Computed values

Task: estimate the TASK result for cesium gold hydride (Cs₂AuH₅) [I4mm, #107] (-3% biaxial strain in the (001) plane, other dimensions held).
Answer: hole conductivity effective mass (directional harmonic mean) 1.631 m_e

Task: estimate the r²SCAN result for beryllium magnesium sulfide (BeMg₃S₄) [P-43m, #215] (remark: doubtful).
Answer: hole conductivity effective mass (directional harmonic mean) 0.753 m_e

Task: estimate the r2SCAN+rVV10 result for Ga₂SeS [R3m, #160].
Answer: hole conductivity effective mass (directional harmonic mean) 0.400 m_e

Task: estimate the HSE06+D3 result for C₈H₁₂S₄ [P-1, #2] (remark: doubtful).
Answer: hole conductivity effective mass (directional harmonic mean) 2.244 m_e

Task: estimate the WC result for barium gallium oxide (Ba₃Ga₂O₆) [I4/mmm, #139].
Answer: hole conductivity effective mass (directional harmonic mean) 1.121 m_e

Task: estimate the TASK result for BaAlGeH [P3m1, #156] (+1.5% uniaxial strain along [0001]).
Answer: hole conductivity effective mass (directional harmonic mean) 0.913 m_e

Task: estimate the LDA result for BeTe (beryllium telluride) [F-43m, #216] (-0.8% biaxial strain in the (111) plane).
Answer: hole conductivity effective mass (directional harmonic mean) 0.281 m_e

Q: What does PBEsol give for In₃Al₂B₃P₈ [P222, #16]?
A: The hole conductivity effective mass (directional harmonic mean) is 0.241 m_e.

Q: What does r²SCAN give for SrTiF₆ (strontium hexafluorotitanate) [Fm-3m, #225] (remark: doubtful)?
A: The hole conductivity effective mass (directional harmonic mean) is 6.456 m_e.

Q: What does LMBJ give for As₂SO₂ [C2, #5] (+1.5% biaxial strain in the (001) plane)?
A: The hole conductivity effective mass (directional harmonic mean) is 1.447 m_e.

Q: What does PBEsol give for MnCrF5 [C2/c] (remark: doubtful)?
A: The hole conductivity effective mass (directional harmonic mean) is 1.582 m_e.

Q: What does PBEsol give for Cd₂Sn₂SiO₈ [C2/m, #12] (at 10 GPa) (remark: doubtful: the cells may differ in a second way, such as a distortion that only some of them made, so their differences needn't come from the stated change)?
A: The hole conductivity effective mass (directional harmonic mean) is 1.726 m_e.

Task: estimate the PBEsol result for MgZn3SeTe3 [R3m].
Answer: hole conductivity effective mass (directional harmonic mean) 0.230 m_e, shear modulus (VRH average) 21.00 GPa, Young's modulus (Voigt–Reuss–Hill average) 55.21 GPa, elastic stiffness constant C11 85.28 GPa and elastic stiffness constant C12 36.03 GPa

Task: estimate the r2SCAN+D3(BJ) result for C16H12N2O8PtS4 [P-1] (remark: doubtful).
Answer: hole conductivity effective mass (directional harmonic mean) 8.861 m_e

Q: What does LDA give for Be₃ZnS₂Te₂ [P3m1, #156]?
A: The hole conductivity effective mass (directional harmonic mean) is 0.325 m_e.

Task: estimate the r2SCAN+D3(BJ) result for C₆H₄ClNO₂ [P-1, #2] (at 1.5 GPa).
Answer: hole conductivity effective mass (directional harmonic mean) 3.576 m_e

Task: estimate the EV93 result for Cd₆S₅Te [R3, #146] (+1% uniaxial strain along [1-100], other dimensions held).
Answer: hole conductivity effective mass (directional harmonic mean) 0.541 m_e

Q: What does mBEEF give for Sn₂Ge₃SSe₄ [R3m, #160]?
A: The hole conductivity effective mass (directional harmonic mean) is 0.183 m_e.

Task: estimate the LDA result for AuAsS₄ [C2/c, #15].
Answer: hole conductivity effective mass (directional harmonic mean) 1.711 m_e

Task: estimate the LDA result for Nb₂O₅ (niobium pentoxide) [P-1, #2] (at 12 GPa).
Answer: hole conductivity effective mass (directional harmonic mean) 1.016 m_e

Task: estimate the r²SCAN result for yttrium scandium copper oxide (YScCu₂O₄) [P-3m1, #164] (-3.6% biaxial strain in the (0001) plane, other dimensions held) (remark: doubtful).
Answer: hole conductivity effective mass (directional harmonic mean) 1.498 m_e

Task: estimate the TASK result for Au₃BrI₂ [Imm2, #44].
Answer: hole conductivity effective mass (directional harmonic mean) 0.535 m_e

Q: What does optPBE-vdW give for Ca2AgBiSe4 [P2/m]?
A: The hole conductivity effective mass (directional harmonic mean) is 0.435 m_e.

Task: estimate the PBEsol result for CsAsCl₆ [F-43m, #216] (remark: doubtful).
Answer: hole conductivity effective mass (directional harmonic mean) 2.343 m_e

Task: estimate the r²SCAN result for Cs₄Ca₄AsPSb₂ [Aem2, #39] (at 3 GPa) (remark: doubtful).
Answer: hole conductivity effective mass (directional harmonic mean) 2.030 m_e

Task: estimate the PBEsol result for Ca₂CdPSb [Cmc2₁, #36].
Answer: hole conductivity effective mass (directional harmonic mean) 0.441 m_e

Q: What does vdW-DF3-opt2 give for GaAlSTeSe [P1, #1]?
A: The hole conductivity effective mass (directional harmonic mean) is 0.543 m_e.

Task: estimate the r²SCAN result for barium nickel niobium oxide (Ba₄NiNbO₈) [Cmmm, #65] (remark: doubtful).
Answer: hole conductivity effective mass (directional harmonic mean) 0.801 m_e

Task: estimate the HSE06 result for Ba₂SeH₂ [I4/mmm, #139] (+1.6% uniaxial strain along [100], other dimensions held) (remark: doubtful: two programs disagree under PBEsol).
Answer: hole conductivity effective mass (directional harmonic mean) 1.925 m_e

Q: What does HLE16 give for SrHgGeSe₄ [Ama2, #40] (at 2 GPa)?
A: The hole conductivity effective mass (directional harmonic mean) is 0.815 m_e.

Task: estimate the rev-vdW-DF2 result for CoAsO₄ [C2/m, #12] (remark: doubtful).
Answer: hole conductivity effective mass (directional harmonic mean) 3.693 m_e

Q: What does AM05 give for KHgN3O6 [R3] (remark: doubtful)?
A: The hole conductivity effective mass (directional harmonic mean) is 1.311 m_e.